Computed values

Formula; Symmetry; System; Functional; Remark; Result
a (101) superlattice of rutile TiO2 and ZrO2; -; 1 and 1 cation planes in turn, stress-free, space group Pc, the ideal rutile cell's axes; LDA; the same calculation in PBEsol on the r2SCAN+rVV10 structure missed its lab check; "optical permittivity along a 5.81; optical permittivity along b 5.97; optical permittivity along c 6.70"
gaseous GaF; -; name: gallium monofluoride; binary-encounter-Bethe (BEB) theory on Hartree-Fock orbitals with an ωB97M-V threshold; not checked against measurements; "electron-impact ionization rate coefficient (Maxwellian electrons, kT = 2 eV) 8.3e-17 m³/s; electron-impact ionization rate coefficient (Maxwellian electrons, kT = 3 eV) 7e-16 m³/s; electron-impact ionization rate coefficient (Maxwellian electrons, kT = 5 eV) 4.6e-15 m³/s; electron-impact ionization rate coefficient (Maxwellian electrons, kT = 10 eV) 2.4e-14 m³/s"
amorphous InGaZnO4; -; "In atom (bonded to 5 O; 3.88 Å from the defect) at an O vacancy holding two H (charge 0; as two H on metals; the missing O was bonded to 1 In, 1 Ga and 1 Zn; nearest metals Ga at 1.8 Å, Zn at 2.2 Å, In at 2.3 Å, Zn at 2.8 Å and Ga at 3.6 Å)"; LAK on r2SCAN geometries; "such values missed their lab check, which had only other elements; a learned potential made the glass; includes a lasting rearrangement of the glass"; quadrupole coupling C_Q of ¹¹⁵In -163 MHz
bare, unpassivated (-111) surface of the monoclinic polymorph of ZrO2; -; "surface Zr atom (bonded to 6 O, and to Cl of the adsorbate; 1.4 Å below the adsorbate-free surface's top heavy atom) beside intact adsorbed SiMe3Cl, adsorbed at a surface density of 0.75 × 10¹⁴ per cm²"; PBEsol ΔSCF on r2SCAN+rVV10 geometries; "its lab check passed, but had no case like this; at best metastable, as a reacted form is lower; less sure for a transition metal in a compound"; core-level Zr 3d5/2 binding-energy shift (relative to the substrate's own line) 0.09 eV
Si0.5Ge0.5(100)-(2×1), with one F on each dimer atom; -; "etch step (*Ge)SiF3 + F(g) → *Ge• + SiF4(g) (F• breaking the last Si-Ge back bond, from the Si side; once the site has reacted with 2 F2), at a site where one Si atom starts bonded to F at 1.56, F at 1.59, F at 1.59, Ge at 2.36 Å, 1.22 nm² cell"; r2SCAN+rVV10; "this method missed its lab check on barriers; its electronic state is in doubt; no saddle was found; one random arrangement of the alloy; semilocal DFT tends to lower or remove radicals' barriers"; overall barrier (largest rise from any state to a later one, desorption included) 0.59 eV
α-quartz silicon dioxide; P3221, no. 154; Si self-interstitial, μ_tot(q = +2) = 0 μB, μ_tot(q = +1) = 1 μB, q = +2 in a metastable atomic configuration; HSE06; "one vibration describes it poorly; such barriers missed their lab check, and real ones can be far lower"; "Marcus capture barrier (electron capture at charge +2) 0.29 eV; classical capture barrier from the configuration-coordinate curves (hole capture at charge +1) 0.64 eV; Marcus capture barrier (hole capture at charge +1) 0.16 eV"
hexagonal aluminium nitride; P63mc, no. 186; lattice Al atom given an initial recoil energy, wurtzite structure, bonded to 4 N, 192-atom cell at 0 K, kicked along [-0.7 1 -0.3 0.12], 50° from pointing at a bonded neighbour, on a line that passes 0.8 Å from the Al atom 3.0 Å ahead, one trajectory after a recoil of 39.1 eV; r2SCAN molecular dynamics; -; "distance of the struck atom from its site (at 35.9 fs) 3.29 Å; distance of the struck atom from its site (at 55.24 fs) 3.51 Å; distance of the struck atom from its site (at 82.25 fs) 3.66 Å; distance of the struck atom from its site (at 121.45 fs) 4.01 Å; distance of the struck atom from its site (at 182.73 fs) 4.08 Å; distance of the struck atom from its site (at 270.38 fs) 4.32 Å"
In2O3 (Ia-3) with W on 3.12% of the In sites (9.5×10²⁰ cm⁻³); -; periodic array of neutral dopants, site beside 6 O, at the undoped r2SCAN lattice, site symmetry 2, no spin-orbit coupling; TASK on r2SCAN geometries; "the same calculation in HSE06 missed its lab check; another form is close in energy, and other methods may prefer it"; "Fermi level above the valence band edge 3.793 eV; rise of the absorption edge 1.136 eV; optical effective mass of the electrons 0.408 m_e; unscreened plasma energy 1.80 eV"
amorphous In-Zn mixed oxide with a molar In-to-Zn ratio of 1:1; -; "In atom (neighbours O at 2.11, 2.16, 2.20, 2.27 and 2.36 Å; H at 1.96 Å; nearest metal Zn at 3.38 Å; 1.96 Å from the defect) at an O vacancy holding two H (charge +2; as one H on metal and a hydroxyl; the missing O was bonded to 4 In; nearest metals In at 2.0 Å, In at 2.1 Å, In at 2.4 Å, In at 2.6 Å and In at 3.5 Å)"; HSE06 on r2SCAN geometries; "such values missed their lab check, which had only other elements; a learned potential made the glass"; "quadrupole coupling C_Q of ¹¹⁵In 201 MHz; field-gradient asymmetry η 0.72"
cation-codoped polar orthorhombic ZrO2 containing La (12.5% of cation sites) and Ta (12.5% of cation sites); -; relaxed lattice parameters and positions (zero stress), one Zr24La4Ta4O64 SQS, no configurational averaging; r2SCAN+rVV10; "not checked against measurements; the polar phase is strongly distorted"; mean optical permittivity 4.99
tetragonal LaIr4B4 (lanthanum iridium boride); P42/n, no. 86; after r2SCAN structural relaxation; r2SCAN + SOC + Boltzmann transport with a constant relaxation time; "the same calculation in r2SCAN missed its lab check on Hall coefficients for a constant mean free path; so anisotropic that a polycrystal's value can lie far from the mean"; "ordinary weak-field Hall coefficient at 295 K (negative if electron-like) (field along a) 5.38 ×10⁻¹⁰ m³/C; ordinary weak-field Hall coefficient at 295 K (negative if electron-like) (field along c) -16.5 ×10⁻¹⁰ m³/C; ordinary weak-field Hall coefficient at 295 K (negative if electron-like) (averaged over directions) -1.93 ×10⁻¹⁰ m³/C"
NH2- and H-passivated Si(100)-2×1 (one of each per dimer, NH2 lining one side of the row and H the other); -; Hf atom (bonded to 4 Cl, and to 2 N of the surface) of intact adsorbed HfCl4, adsorbed at a surface density of 0.85 × 10¹⁴ per cm²; r2SCAN ΔSCF on r2SCAN+rVV10 geometries; "its lab check passed, but had no case like this; its calibration, in a metal, may not carry over; less sure, as electrons probably drifted into a level that the hole pulls down; less sure for a transition metal in a compound"; core-level Hf 4f7/2 binding energy (from the vacuum level of the adsorbate-free surface, calibrated to one measured line) 21.21 eV
hydroxylated monoclinic HfO2(-111), with 2.3 terminal OH and 2.3 bridging OH per nm²; -; "Cl atom (bonded to Ti; one of 2 alike) of intact adsorbed TiCl4, coverage 0.76 per nm²"; r2SCAN ΔSCF on r2SCAN+rVV10 geometries; "its lab check passed, but had no case like this; a bond of the surface opens"; core-level Cl 2p3/2 binding energy (from the vacuum level of the adsorbate-free surface, calibrated to one measured line) 203.70 eV
Y-doped m-Hf0.5Zr0.5O2 (P21/c), 6.25 cat% Y, with 1.56% compensating O vacancies; -; relaxed lattice parameters and positions (zero stress), one Hf15Zr15Y2O63 SQS, no configurational averaging; r²SCAN; not checked against measurements; mean optical permittivity 4.61
N dangling bond (backed by two Si) with Se in place of the N near the interface of SiO2 on Si3N4; -; a-Si3N4 side of interface 2, d = 6.0 Å; HISS; "one site in one model; not checked against measurements"; passivation reaction energy (negative if exothermic) exchanging atoms with trigonal Se and N2 molecules (Fermi level at mid-gap of amorphous Si3N4) 0.76 eV
the gas-phase reaction ZnBr2 + H2O → ZnBr(OH) + HBr; -; -; r2SCAN-D4//ωB97M-V; "not checked against measurements; the saddle lies below the separated products; the barrier from the reactants' complex may be much higher"; activation enthalpy at 298 K (one step, from separated reactants) 60.3 kJ/mol
bare Cu(111); -; "RuO4 adsorbed on a full inhibitor layer of methanesulfonic acid (bound by MeSO3H → CH3SO3* + ½ H2; 5.4 per nm²), 1.48 nm² cell"; transition-state theory on rev-vdW-DF2//r2SCAN+rVV10; "not checked against measurements; the adsorbed precursor has a lower state, perhaps behind a barrier; the adsorbed precursor is ionized, so this holds only at about one per cell; the inhibitors move aside, over an unknown barrier; the reference layer relaxed to a lower form; with estimated vibrations"; "Arrhenius activation energy of molecular desorption (250 °C) 0.48 eV; log10 of the rate constant of molecular desorption in s⁻¹ (150 °C) 9.6; log10 of the rate constant of molecular desorption in s⁻¹ (250 °C) 10.7; log10 of the rate constant of molecular desorption in s⁻¹ (350 °C) 11.5"
RhSi; Pnma; (011) surface, outer planes as cut: Si2/Rh2/Rh2/Si2 at depths of 0.0/0.7/1.0/1.7 Å, axes: 5.6 × 3.1 × 6.4 Å; optB88-vdW//rev-vdW-DF2; not checked against measurements; work function 4.88 eV
the aqueous equilibrium [Cu(C2O4)(H2O)]⁻ + C2O4²⁻ ⇌ [Cu(C2O4)2]³⁻ + H2O; -; ligand, in any protonation state: oxalate; r2SCAN-D4/SMD//B3LYP-D4 with 12 explicit outer waters; "the same calculation in ωB97M-V/SMD missed its lab check; the method's mean absolute error on like measurements is 1.9 log units"; log10 of the binding constant at 25 °C 0.0
gaseous Ni(CO)3(py); -; name: tricarbonyl(pyridine)nickel; B2GP-PLYP-D3(BJ)//ωB97X-D3(BJ); "not checked against measurements; the double hybrid and the other functionals disagree"; "vertical ionization energy 9.19 eV; adiabatic ionization energy 8.82 eV"
perovskite SrTiO3 with 4 Ba for Sr in 8 formula units; -; one quasi-random cell, (001) film at +2% biaxial strain, space group Ama2, pseudocubic axes a ≤ b; PBEsol on r2SCAN+rVV10 geometries; "not checked against measurements; for one orientation of the dopants"; "mean Born effective charge of Sr along a 2.61 e; mean Born effective charge of Sr along b 2.61 e; mean Born effective charge of Sr along c 2.56 e; mean Born effective charge of Ba along a 2.81 e; mean Born effective charge of Ba along b 2.81 e; mean Born effective charge of Ba along c 2.71 e"
substitutional Ni at a lattice site 4.5 Å below the stepped Rh(211) surface; -; -; r2SCAN+rVV10 on rescaled rev-vdW-DF2 geometries; "the same calculation in rev-vdW-DF2 missed its lab check on pure metals; the slab may have a lower magnetic state"; substitution energy (Ni taken from ferromagnetic solid Ni, Rh returned to solid Rh) 0.29 eV
β-gallia; C2/m, no. 12; Zn replacing Ga, Ga tetrahedral site, q = -1, defect density 1e20 cm⁻³, without phonon–carrier scattering, orientation-averaged; HSE06 (partly with r2SCAN force constants) + T-matrix and Boltzmann transport; the same calculation in r2SCAN missed its lab check on dopants that give free carriers; lattice thermal conductivity at 300 K (with only the defect's mass change) 16.2 W/(m K)
(O2)_i in amorphous In–Ga–Zn–O (In:Ga:Zn = 2:1:1); -; -; DD-PBE0; "a learned potential made the glass; not checked against measurements, and a related check on crystals missed"; standard deviation over sites beside voids of the effective correlation energy U 0.44 eV
tetragonal titanium trialuminide; I4/mmm, no. 139; Ta diffusion via vacancies, substitutional on the Al site, paired with V_Al; r²SCAN; "not checked against measurements; a lower, disordered structure isn't counted; an upper bound; activation energies built on it missed their lab check"; "migration barrier (within the (001) plane) 1.56 eV; upper bound on the migration barrier (in all three dimensions) 2.04 eV; top of the highest hop in which the guest moves (above the lowest guest-vacancy pair) 1.06 eV"
hexagonal ruthenium metal; P63/mmc, no. 194; non-close-packed step running along [1-100] on the (0001) surface, unreconstructed monatomic steps, vicinal (1 1 -2 11) surface, terrace width 7.4 Å, averaged over the two alternating steps; LDA on rescaled PBEsol geometries; the same calculation in r2SCAN+rVV10 missed its lab check; "step formation energy per period 1275 meV; step formation energy per length 275.2 meV/Å"
initially bare Mo(110), after adsorbing 1.2 Br per nm²; -; 0.84 nm² cell; r2SCAN+rVV10; -; "mean Bader charge (added Br bonded to 3 Mo) -0.56 e; mean Br-Mo bond length (added Br bonded to 3 Mo) 2.686 Å"
Ta(CH3)3Cl2_ads → Ta(CH3)3Cl_ads + Cl_ads on silicon-terminated TaSi2(10-12); -; -; r2SCAN+rVV10//rev-vdW-DF2; the same calculation in rev-vdW-DF2 missed its lab check; "activation barrier from the adsorbed reactant 0.24 eV; energy of the transition state relative to the gas-phase reactant -1.02 eV"
La-substituted wurtzite GaN (33.3% cation-site substitution); -; (0001) layer biaxially strained by -1%, one quasi-random Ga32La16N48 structure, one polar domain; r²SCAN; not checked against measurements; "elastic constant C11 179 GPa; elastic constant C12 104 GPa; elastic constant C13 99 GPa; elastic constant C33 216 GPa; elastic constant C44 34 GPa"
ZB indium(III) arsenide; -; Ga replacing In, charge-neutral; PBEsol; the host's gap nearly or wholly closes in this functional; stretching force constant between Ga and As (the 4 nearest As) 4.5 eV/Å²
C-type yttrium(III) oxide; -; Ce replacing Y, at the 8a Wyckoff position with 6 O nearest neighbours, average distance 2.28 Å; r²SCAN; -; "Bader charge of the Ce atom (defect charge +1) 2.35 e; Bader charge of the Ce atom (defect charge 0) 2.07 e; Bader charge of the Ce atom (defect charge -1) 1.72 e"
gas-phase dissociative ionization e⁻ + InMeI → InI + CH3⁺ + 2 e⁻; -; -; CCSD(T)//ωB97X-D3(BJ); not checked against measurements; thermochemical threshold energy at 0 K 10.42 eV